tetragonal FeMoCo3Pt3 in P-4m2, 1/1 superlattice; DFT-PBEsol; D(E) averaged from about 0.4 eV below to about 0.4 eV above EF 0.944 states/eV per atom; spin polarization around the Fermi energy -40.49 %; max. atomic spin moment ms 3.007 μ_B